Simulation summary

We ran r²SCAN with spin–orbit coupling on triclinic NaSn(C2O4)F·H2O (P-1, No. 2) and found that its hole-band spin splitting is 0.00 meV, its valence-band spin-splitting constant is 0.00 eV Å, its conduction band spin-splitting energy is 0.00 meV and its conduction-band spin-splitting constant α is 0.00 eV Å.
When hexagonal H3O19SV3Zn7 (P63mc, No. 186) is calculated with r²SCAN, the DOS effective mass m_d* of the conduction band is 7.1 m0, the conduction-band effective DOS at 300 K is 4.8e+20 cm^-3, the energy separation to the next conduction band is 0.23 eV, the effective mass (holes) is 1.7 m0, the hole DOS mass m_dh is 1.7 m0 and the valence-band effective DOS at 300 K is 5.6e+19 cm^-3.